1. ordered Hf₀.₅Ti₀.₅In [P4/mmm]: DFT-r2SCAN Ti NQCC (absolute value) 17.2 MHz, highest-frequency Ti NQR line 3.68 MHz, zz component of the In electric-field-gradient tensor in its principal axis system -13.5 ×10²¹ V/m², EFG asymmetry parameter η at the In site 0.33, In NQCC (absolute value) 251 MHz, highest-frequency In NQR line 41.5 MHz
2. barium manganese antimonide (Ba₄MnSb₄) [P4₂/nmc]: r2SCAN+rVV10 volume 40 Å3/atom